Computed values

Crystal	Space group	Method	Remark	Energy relative to the fluorite phase [meV/atom]
ZrO2	P42/nmc	TPSS	doubtful: it includes the strain energy of another functional's geometry	-18.62